DFT results

Formula & Symmetry & Case & Theory & Result \\
\hline
Sr3SnGeN2 & No. 11 & - & r2SCAN+rVV10 & ΔHf -0.83 eV/atom \\
Mg2Pt2Al & I4/mmm & wavelength: 633, thickness: 10 & r2SCAN, for the best-conducting or the mean polarisation & energy of the lowest-lying plasmon mode for the most conducting or the mean polarization 17.57 eV \\
Zn3Mo4S8Cl6 & No. 149 & - & r2SCAN+rVV10 & net spin moment 0.00 μ_B/atom \\
NbOCl2 & Fddd & - & r2SCAN+rVV10 & calculated Kane energy parameter of the lowest vertical band-to-band transition 0.01 eV \\
In6WO12 & No. 148 & - & HSE06 & calculated band gap 3.70 eV \\
ScGe & Cmcm & - & r2SCAN & ΔHf -0.90 eV/atom \\
Rb3Bi & No. 194 & - & HSE06 & ΔHf -0.39 eV/atom \\
Li3PdH3 & P4/nmm & - & r2SCAN & ρ 3.29 g/cc; formation energy ΔEcp relative to the most competing phases 7 meV per atom; atomisation energy per atom 2.72 eV/atom; N(EF) 0.05 per eV per atom \\